Computed values

compound & space group & functional & result \\
\hline
K6Na5Al3H18 & Cmmm & r2SCAN meta-GGA & magnetization M 0.00 μB per atom \\
CsGaCl4 & P21/m & HSE06 hybrid DFT & computed direct band gap 5.76 eV \\